Computed values

- As2Se3 [C2/m], B on Se's site, on the 4i site with 3 As neighbours at a mean 2.59 Å: DD-RSH-CAM (remark: this charge state isn't settled) distance from the B atom to its nearest neighbour, Se (charge +1) 1.90 Å, displacement of the B atom from the lattice site (charge +1) 0.45 Å, distance from the B atom to its nearest neighbour, Se (charge -2) 1.94 Å, displacement of the B atom from the lattice site (charge -2) 0.43 Å
- wurtzite Al0.83Sc0.17N with Lu on 4.17% of the cation sites, stress-free, one quasi-random Al38Sc8Lu2N48 cell, uniform polarization reversal through the layered hexagonal structure: DFT-PBEsol (remark: the same calculation in r2SCAN+rVV10 missed its lab check; real films switch at far lower fields) intrinsic coercive field from the path's steepest slope (forward) 16.6 MV/cm, intrinsic coercive field from the path's steepest slope (backward) 16.7 MV/cm
- the gas-phase dissociation IrH2F → IrHF + H: ωB97M-V//ωB97X-D3(BJ) (remark: not checked against measurements; a ground state's spin is unsure) bond dissociation energy at 0 K 3.09 eV
- aqueous [MoO3(H3SiO4)2(H2O)]²⁻, distorted octahedral, singlet, ligand bound by 2 O, protonated at O ×6; ligand, in any protonation state: silicate: B3LYP-D4/C-PCM with no outer waters highest harmonic wavenumber 3819 cm-1
- unsupported 8-cation-layer (101) slab cleaved from ferroelectric o-ZrO2 (Pca21), polar axis c, in-plane lattice relaxed, with areas as cut, with 1 × (OH⁻ added on the positive face and H⁺ added on the negative face) per 37 Å² cell: r2SCAN+rVV10 (remark: the same calculation in HSE06 missed its lab check; sensitive to the arrangement of H; the k-mesh can miss a band edge) ionisation energy (from the bulk band edge, polarization's positive face) 6.19 eV, ionisation energy (from the bulk band edge, polarization's negative face) 6.28 eV
- AlB2-type lutetium diboride, relaxed using the r2SCAN functional: DFT-r2SCAN product ρλ of resistivity and mean free path (constant mean free path, along a) 10.3 ×10⁻¹⁶ Ω m², product ρλ of resistivity and mean free path (constant mean free path, along c) 12.4 ×10⁻¹⁶ Ω m², product ρλ of resistivity and mean free path (constant mean free path, from the conductivity's mean over directions) 10.9 ×10⁻¹⁶ Ω m²
- the gas-phase dissociation PN → P + N, parent molecule: phosphorus mononitride: r2SCAN-D4//ωB97X-D3(BJ) (remark: not checked against measurements) bond dissociation energy at 0 K 5.89 eV
- O-deficient site (V_O) with added N close to the a-Al2O3/a-InGaZnO4 interface, at a depth of 6.4 Å in amorphous InGaZnO4 from interface 1: HISS (remark: one site in one model; includes a wider rearrangement of the stack; its depth differs with its charge; not checked against measurements) binding energy (positive if bound) relative to a free N atom (charge +1 before and after) 3.71 eV
- amorphous In-Ga-Zn oxide (In:Ga:Zn = 2:1:2), Zn atom (bonded to 4 O; 3.95 Å from the defect) at interstitial H (charge -1; as a hydroxyl; nearest metals Zn at 2.3 Å, Zn at 2.4 Å, In at 2.5 Å, In at 2.7 Å and In at 3.3 Å): LAK on r2SCAN geometries (remark: such values missed their lab check; a learned potential made the glass; metals trap two of the electrons, and in HSE06 such forms are almost never as stable as charge +1; includes a lasting rearrangement of the glass) quadrupole coupling C_Q of ⁶⁷Zn -20.3 MHz
- cubic indium(III) arsenide [No. 216], intrinsic stacking fault (ISF) on (111), 3% compressive strain normal to the plane, including the work done against the constant normal stress: PBEsol on r2SCAN geometries step in an electron's potential energy across the fault (going towards the cation face) 0.026 eV
- 2H-molybdenum disulphide, O_S-Cl_S, 2H polytype, at the measured lattice, charge +1, atom: O with 3 Mo at 2.05 Å, part of the defect: PBEsol ΔSCF on r2SCAN geometries (remark: such values missed their lab check) core-level O 1s binding-energy shift (relative to O on S's site at charge 0) 0.56 eV
- gaseous InH(NEt2), name: (diethylamido)hydridoindium: ωB97M-V//ωB97X-D3(BJ) change in the cation's energy on relaxing from the neutral's geometry -1.46 eV, change in the anion's energy on relaxing from the neutral's geometry -0.51 eV
- bare Ru(0001) surface, reaction HfCp(NMe2)3 → Hf(C5H5)(NMe2)2* + NMe2* (HfCp(NMe2)3 = (cyclopentadienyl)tris(dimethylamido)hafnium), surface cell area 1.01 nm²: r2SCAN+rVV10 (remark: crowded by its periodic images) Hf-N distance at the transition state (a bond that the reaction breaks) 2.77 Å, lower bound on the transition state's imaginary frequency 218 cm-1
- bare amorphous InGaZnO4, Cl atom (bonded to Ta; Cl-Ta 2.32 Å) of intact adsorbed TaCl5, coverage 0.86 per nm²: r2SCAN+rVV10 (remark: one small patch, and a learned potential made the glass; partly dissociated, with a bond stretched by over 18%; a bond of the surface opens) height above the adsorbate-free surface's top heavy atom 3.2 Å
- amorphous In-Ga-Zn oxide (In:Ga:Zn = 5:1:3), O vacancy holding one H (charge 0; as H on metal; the missing O was bonded to 2 In, 1 Ga and 1 Zn; nearest metals Ga at 2.0 Å, In at 2.1 Å, In at 2.2 Å, Zn at 2.4 Å and In at 3.4 Å): LAK on r2SCAN geometries (remark: not checked against measurements; a learned potential made the glass; this form is never the stable one in HSE06) standard deviation of the whole ESR pattern from In, Ga and H hyperfine splittings 575.4 mT, standard deviation of the whole ESR pattern from In, Ga and H hyperfine splittings (without the nucleus that adds most) 7.3 mT, participation ratio of the spin (as a share of a cell of about 170 atoms) 0.035
- Si2N2O in non-crystalline form, reaction Si-N + H2O → Si-OH + H-N of one molecule with one Si-N bond, at one 1.87 Å Si–N bond selected for a low-energy product, attacked Si coordinated by 1 O and 3 N, leaving N by 3 Si at 89° and 153° to that bond: PBE0-D3(BJ) on r2SCAN+rVV10 geometries (remark: barely checked against measurements; a learned potential made the glass; probably about 0.2 eV too low, to judge by coupled cluster on molecules; the highest of 2 saddles; a higher saddle may lie on the way) transition-state energy (relative to the free gas and the empty glass) 0.70 eV, activation barrier (from the molecule's lowest state beside the bond) 1.13 eV
- Σ65 (740)[001] symmetric tilt grain boundary in fcc Cu: DFT-r2SCAN shortest Cu-Cu distance 2.27 Å
- SO2 on hydroxylated anatase TiO2(001) with 4.7 terminal OH per nm², 0.78 intact molecules per nm²: r2SCAN+rVV10 (remark: the real surface's reconstruction is left out) shortest hydrogen bond (O-H···O, from the surface's H to the acceptor) 1.96 Å, largest change in S-O bond length on adsorption 0.007 Å
- AlN(0001) slab in which three of every four top aluminum atoms carry NH2 and the fourth carries NH3, reaction N-H* + Ru(EtCp)(NC4H4) → N-Ru(NC4H4)* + EtCpH (Ru(EtCp)(NC4H4) = (ethylcyclopentadienyl)(pyrrolyl)ruthenium), 1.00 nm² surface unit cell, gas-phase pressure of 10 Pa: transition-state theory on r2SCAN+rVV10 (remark: this method missed its lab check on sticking probabilities; a higher saddle may lie on the way; a lower path may exist; a structure isn't fully relaxed; crowded by its periodic images; the polar slab has an unscreened field; with estimated vibrations) log10 of the net rate per site in s⁻¹, ignoring competing reactions (150 °C) -21.7, log10 of the net rate per site in s⁻¹, ignoring competing reactions (250 °C) -17.6, log10 of the net rate per site in s⁻¹, ignoring competing reactions (350 °C) -14.8, log10 of the net rate per site in s⁻¹, ignoring competing reactions (450 °C) -12.8
- OsSi [Pm-3m], randomly placed Os atoms on Si sites, 6.1 per 100 lattice sites, or 12% of the Si sites, atoms at rest, averaged over directions: LDA + Kubo-Greenwood on PBEsol geometries (remark: not checked against measurements; run without spin, though such a defect may be magnetic; spin-orbit coupling, which is left out, would probably raise it) residual resistivity 153 μΩ cm, residual resistivity per defect concentration 25 μΩ cm per % of sites
- H2(ads) on CO-precovered Mo(110) with a CO areal density of 12.5 × 10^14 cm⁻², supercell area of 1.12 nm²: optB88-vdW//rev-vdW-DF2 (remark: the same calculation in rev-vdW-DF2 missed its lab check on clean surfaces) adsorption energy (negative if bound) -0.06 eV
- gas-phase dissociative ionization e⁻ + AgMe → Ag⁺ + CH3 + 2 e⁻: CCSD(T)//ωB97X-D3(BJ) (remark: not checked against measurements) thermochemical threshold energy at 0 K 9.41 eV
- single Na atom on freestanding monolayer 1H-WSe2 with one W and three adjacent Se atoms removed from the upper face: RPBE on r2SCAN+rVV10 geometries (remark: not checked against measurements; leaving the opening costs more) barrier to pass through the sheet from where it lands (from above) 1.09 eV, barrier to pass through the sheet from where it lands (from below) 1.04 eV
- gas-phase electron-impact dissociative ionization Si(NSi2H6) + e⁻ → Si⁺ + NSi2H6 + 2e⁻: r2SCAN-D4//ωB97X-D3(BJ) (remark: not checked against measurements) thermochemical threshold energy at 0 K 12.63 eV